Computed values

1. YZn2Sn2 (P4/nmm): HSE calculated band gap 0.0 eV
2. Mg₃Se₅TeZn₃ (P3m1): GGA-PBEsol calculated band gap 0.7 eV
3. CoPdV₆ (Pm3̄): HSE03 calculated band gap 0.0 eV
4. C₃₁H₂₇NO (P1): optB88-vdW calculated band gap 2.0 eV